Simulation summary

Q: What does HSE06 on r2SCAN geometries give for an O atom (bonded to 1 In and 2 Ga; 3.59 Å from the defect) at an O vacancy (charge +2; the missing O was bonded to 1 In and 2 Ga; nearest metals Ga at 2.2 Å, Ga at 2.3 Å, In at 2.5 Å, Ga at 2.8 Å and Ga at 3.6 Å) in amorphous In-Ga oxide (In:Ga = 1:1) (remark: such values missed their lab check; a learned potential made the glass)?
A: The C_Q(¹⁷O) is 5.24 MHz.

Q: What does r2SCAN-D4/SMD//B3LYP-D4 give for the aqueous cleavage of the Si-Si bond of Si(SiH3)(OH)2-SiH3 (a cluster model of silicon) by HF (1 further explicit water, etchant at 1 mol/L, associative path) (remark: this method missed its lab check)?
A: The maximum Gibbs energy rise from the reactants or any minimum to a later transition state at 25 °C is 85.2 kJ/mol and the log10(k_Eyring/s⁻¹) per bond at 25 °C with 1 mol/L etchant is -2.1.

Q: What does HSE06 on r2SCAN geometries give for a Ga atom (neighbours O at 1.85, 1.86, 1.88 and 1.88 Å; nearest metal Ga at 3.13 Å; 4.32 Å from the defect) at an O vacancy holding one H (charge 0; as H on metal; the missing O was bonded to 2 Ga and 2 Zn; nearest metals Zn at 1.9 Å, Ga at 2.0 Å, Zn at 2.4 Å, Ga at 2.4 Å and Zn at 3.4 Å) in amorphous Ga-Zn oxide (Ga:Zn = 2:1) (remark: a learned potential made the glass; it may ionize in a larger cell; this form is never the stable one in HSE06)?
A: The s-orbital spin population in the atom's PAW sphere is 0.006 electrons, the p-projected spin density integrated over the atomic PAW sphere is 0.003 electrons and the d-orbital spin population in the atom's PAW sphere is 0.001 electrons.

Task: estimate the B3LYP-D4/C-PCM result for hydrolysis of Si-O in Si(OH)F2-OH by water with H3PO4 assisting, in aqueous solution (microsolvated by 3 extra waters, 1 mol/L etchant, associative route) (remark: this method missed its lab check).
Answer: Gibbs energy change at 25 °C on going from the structure at the foot of the ωB97M-V barrier to the one at its top 28.2 kJ/mol

Task: estimate the PBEsol + Landauer transport result for Si at the Σ9 (114)[1-10] symmetric tilt grain boundary in fcc Ir (Ir-site substitution, solute areal density 0.8 nm⁻²) (remark: the same calculation in r2SCAN missed its lab check on pure metals' clean boundaries; a lower structure may exist; may not be converged).
Answer: impurity-induced excess boundary resistance (resistance × area) 0.022 fΩ m², specific resistance (resistance × area) 0.565 fΩ m², electron reflection coefficient R (mean) 53.8 % and Landauer G/A 0.9519 ×10¹⁵ S/m²

Task: estimate the HSE06 result for As on In's site near the interface of HfO2 on In-terminated InAs(001) (6.7 Å into the InAs from interface 2, the lower cation-terminated (001) face of InAs against HfO2, at a site bonded to 4 As) (remark: one site in one model).
Answer: total spin moment in charge state +2 0.00 μ_B, minimum bond length at the As atom (As–As bond), charge state +2 2.489 Å and Q(As) from IAO analysis, charge state +2 0.33 e

Q: What does ωB97M-V without VV10//ωB97X-D3(BJ) give for gaseous V(OH)(OEt)3 (name: triethoxo(hydroxo)vanadium) (remark: not checked against measurements)?
A: The α_iso (static, electronic) is 19.6 Å3.

Task: estimate the binary-encounter-Bethe (BEB) theory on G0W0 levels//ωB97X-D3(BJ) result for gaseous Al(MeCp)Me2 (name: dimethyl(methylcyclopentadienyl)aluminium) (remark: this method missed its lab check).
Answer: peak electron-impact total ionization cross section (TICS) 24.9 Å²

Task: estimate the r2SCAN ΔSCF on r2SCAN+rVV10 geometries result for a surface O atom (bonded to 2 Ti, and to Mo of the adsorbate; 0.9 Å below the adsorbate-free surface's top heavy atom) beside intact adsorbed MoF6 on hydroxylated (001) face of anatase-phase TiO2 bearing 4.7 terminal OH groups per square nanometer (adsorbate coverage of 0.78 per nm²) (remark: its lab check passed, but had no case like this; the real surface's full reconstruction is left out; at best metastable, as a reacted form is lower).
Answer: binding energy E_b of the oxygen 1s level with respect to the vacuum level of the surface without adsorbates (calibrated to one measured line) 536.98 eV, binding energy offset of the oxygen 1s photoemission peak from the substrate's own peak 1.33 eV, O 1s BE shift from the substrate line (initial-state part only) 1.01 eV and screening component of the substrate-referenced oxygen 1s binding-energy shift 0.32 eV

Q: What does HSE06 on r2SCAN geometries give for an In atom (bonded to 5 O at 2.06 to 2.26 Å) in amorphous In-Zn-O with In:Zn = 1:5 (defect-free quenched configuration #4) (remark: such values missed their lab check, which had only other elements; a learned potential made the glass)?
A: The ¹¹⁵In NQCC (C_Q) is 126 MHz.

Task: estimate the HISS result for O_i near the SiO2/Si0.75Ge0.25(001) interface, Si0.75Ge0.25 coherently strained to Si (1.8 Å into the Si0.75Ge0.25 from interface 1, bonded to 2 Si at charge 0, bonded to 2 Si at charge -2, Fermi level at the VBM of Si0.75Ge0.25, against O2 molecules) (remark: one site in one model; its depth differs with its charge; not checked against measurements).
Answer: formation energy of the -2 charge state 1.65 eV

Q: What does r²SCAN give for a suspended 0.56 nm diameter [100]-oriented nanowire of tetragonal titanium monoaluminide in P4/mmm (indexed on the four-atom cell, periodic unit of 6 atoms (Al3Ti3), 300 K, current along the nanowire) (remark: not checked against measurements; magnetic here, unlike the bulk, perhaps spuriously; functionals differ widely on its moments; another spin state competes)?
A: The conductance in the ballistic limit is 1.01 G₀, the ballistic conductance per unit cross-sectional area is 0.323 ×10¹⁵ S/m², the per-area ballistic conductance ratio (G/A)/(G/A)_bulk is 0.379, the conductivity relative to bulk at the same constant relaxation time is 0.466 and the majority-spin fraction of the ballistic conductance is 1 %.

Task: estimate the HSE06 result for Cd on a lattice site in diamond-cubic germanium in Fd-3m (at the measured lattice, charge 0, spin 1, about C3v symmetry, nucleus: Ge with 3 Ge at 2.43 Å and 1 Cd at 2.51 Å, 4.17 Å from the atom with the most spin) (remark: probably depends on the cell's size; sensitive to the k-mesh; rough, as it's sensitive to the k-mesh; the isotropic part lacks core polarization).
Answer: a_iso(⁷³Ge) 4.19 MHz and uniaxial part (A∥ − A_iso)/2 of the Ge-73 hyperfine tensor 0.18 MHz

Task: estimate the harmonic transition-state theory on optB88-vdW//rev-vdW-DF2 result for the elementary step CH3OH* → CH3O* + H* on CH2CHCHCH2-covered Ru(0001) with 2.0 preadsorbed CH2CHCHCH2 per nm² (surface cell area 1.02 nm²) (remark: the same calculation in rev-vdW-DF2 missed its lab check on clean surfaces' barriers).
Answer: log10 of the forward rate constant in s⁻¹ at 200 °C 8.6, log10 of the forward rate constant in s⁻¹ at 300 °C 9.3, log10 of the forward rate constant in s⁻¹ at 400 °C 9.9 and log10(k_rev/s⁻¹) at 300 °C, per site at unit coverages 3.1

Q: What does DD-PBE0 on HSE06 geometries give for substitutional Te on the P site neighboring substitutional Si on the Ga site in zinc-blende gallium monophosphide (charge +1, spin 1/2, about C3v symmetry, nucleus: Te with 3 Ga at 2.64 Å and 1 Si at 2.87 Å, part of the defect, 2.87 Å from the atom with the most spin) (remark: this charge is never the stable one; the isotropic part lacks core polarization)?
A: The Fermi contact hyperfine coupling of ¹²⁵Te is -1175 MHz and the anisotropic ¹²⁵Te hyperfine constant b (A∥ = a + 2b) is -24.7 MHz.

Task: estimate the r²SCAN result for a Ga atom (bonded to 4 O; to 5 O without the defect; 2.28 Å from the defect) at an O vacancy (charge +2; the missing O was bonded to 3 Ga and 1 Zn; nearest metals Ga at 1.9 Å, Ga at 2.3 Å, Zn at 2.5 Å, Ga at 2.8 Å and Ga at 3.0 Å) in amorphous Ga-Zn-O with Ga:Zn = 5:1 (remark: not checked against measurements; a learned potential made the glass; includes a lasting rearrangement of the glass; without the cell's charged background, about 0.2 eV higher per unit of positive charge; with the core hole its sign may differ).
Answer: Ga 1s BE shift (initial state only) vs. mean Ga BE of the defect-free film -0.08 eV and Ga 1s BE shift (initial state only, same atom, defective minus pristine) 0.20 eV